Simulation summary

Task: estimate the r²SCAN+U+rVV10 result for Ge3VCl9 (Cc).
Answer: mean Bader basin volume (Ge) 20.4 Å³, mean Bader basin volume (V) 9.4 Å³ and mean Bader basin volume (Cl) 29.6 Å³

Task: estimate the r²SCAN result for Sr2ZnTeO6 (C2/m).
Answer: electrons per atom (filled shells, Zn 3d) 9.9, band centre from the valence band top (filled shells, Zn 3d) -4.19 eV, electrons per atom (filled shells, Te 5s) 0.7, band centre from the valence band top (filled shells, Te 5s) -9.24 eV, electrons per atom (filled shells, Te 5p) 1.2 and band centre from the valence band top (filled shells, Te 5p) -5.20 eV